Computed values

r2SCAN meta-GGA gives an Au₂Ag₇Ga₂(110) slab (#12) (13.9 Å film) a near-Fermi-level density of states (DOS, window half-width ≈ 0.2 eV) of 0.321 states/eV per atom.
HSE06 hybrid DFT gives substitutional Pt on the Ni site in YRh₂NiSi₂ (#74) (1 in 6) a near-Fermi-level density of states (DOS, window half-width ≈ 0.4 eV) of 0.261 states/eV per atom.
HSE06 hybrid DFT gives a neutral Cd interstitial in MgCdSSe (#8) (36-atom cell) a largest displacement magnitude among host-lattice atoms of 0.500 Å.
BEEF-vdW gives Sc₄CS₃ (#139) a volume per atom of 16.8 Å3/atom.
r2SCAN meta-GGA predicts that neutral Cu on the Zr site in ZrAuCu₄ (#216) (24-atom cell) has a near-Fermi-level density of states (DOS, window half-width ≈ 0.4 eV) of 0.441 states/eV per atom.
r²SCAN+SOC gives substitutional Cd on the Ag site (site 3 of 6) in Ag₂Cu (#156) (1 in 24) a near-Fermi-level density of states (DOS, window half-width ≈ 0.4 eV) of 0.263 states/eV per atom.
DFT (PBEsol) gives substitutional Te on the Se site in Ti₅Se₄ (#87) (1 in 12) a substitution energy E_sub of 1.03 eV.
DFT-LDA gives the (110) surface of ScAgZn2 (Fm-3m) (13.5 Å film) a near-Fermi-level density of states (DOS, window half-width ≈ 0.2 eV) of 0.442 states/eV per atom.
r2SCAN meta-GGA gives a Ca₄Mg(001) slab (#114) (7.7 Å film) a calculated energy gap of 0.00 eV.
PET-OMat-S (machine-learned potential) gives WCo₂Ni (#139) a volume per atom of 11.8 Å3/atom.
HSE06 hybrid DFT predicts that the (11-20) surface of CaPtAl2 (R3m) (4.3 Å film) (remark: doubtful) has a near-Fermi-level density of states (DOS, window half-width ≈ 0.2 eV) of 0.391 states/eV per atom.
r2SCAN meta-GGA gives Zn substituting for Li (site 1 of 2) in Li2PbGeCl6 (R3) (1 in 6) a substitution energy E_sub of 3.68 eV.
HSE12 predicts that substitutional Sc on the La site in La₃TiBi₅ (#193) (1 in 12) (remark: doubtful) has a near-Fermi-level density of states (DOS, window half-width ≈ 0.4 eV) of 0.233 states/eV per atom.
SevenNet-l3i5 (machine-learned potential) gives Zr4SiGeAs2Te4 (I-42m) (remark: doubtful: it includes the strain energy of another functional's geometry) a ΔE_f of -0.85 eV atom⁻¹.
HISS predicts that the (001) surface of NaGaAs (C2/m) (14.2 Å film) has an ionization potential of 3.20 eV.
r2SCAN meta-GGA predicts that Hf₂PtSi₃ (#69) has a crystallographic density D_x of 10.61 g/cm3, an average nearest-neighbor distance of 2.477 Å, a unit-cell parameter a of 7.402 Å, a b-axis lattice constant of 7.910 Å, a c of 13.61 Å and an average bond length from Pt to its 3 closest atoms of 2.282 Å.
vdW-DF-cx gives Rh3In4 (R-3m) a near-Fermi-level density of states (DOS, window half-width ≈ 0.2 eV) of 0.509 states/eV per atom.
DFT (PBEsol) gives the (010) surface of Ag2SnSe3 (Cmc21) (7.3 Å film) an ionization potential of 5.34 eV.
r2SCAN meta-GGA gives Au substituting for Pt in Nb7Pt (R-3m) (1 in 4) a near-Fermi-level density of states (DOS, window half-width ≈ 0.4 eV) of 0.797 states/eV per atom.
DFT (PBEsol) gives Mn₃Rh₂Se₈ (#12) (remark: not the ground state) a near-Fermi-level density of states (DOS, window half-width ≈ 0.4 eV) of 0.483 states/eV per atom, a spin polarization ratio near the Fermi energy of -12.94 % and a largest on-site spin moment of 4.111 Bohr magnetons.
r2SCAN meta-GGA predicts that Sc₃HfZr₂Ir₆ (#65) has a volume per atom of 17.2 Å3/atom.
DFT-LDA gives a neutral Tl vacancy in Cs2TlCl5 (I4mm) (32-atom cell) a calculated largest energy gap near the Fermi level of 0.981 eV and a calculated electronic gap between occupied and empty levels of 0.503 eV.
optB88-vdW gives the (110) surface of Y3PdZn2 (P4/mmm) (7.5 Å film) (remark: doubtful) a near-Fermi-level density of states (DOS, window half-width ≈ 0.2 eV) of 0.954 states/eV per atom.
PET-OMat-S (machine-learned potential) gives MgHfPtPd (#216) a frequency of the lowest Γ-point optical mode (negative values denote imaginary frequencies) of 79.32 cm-1.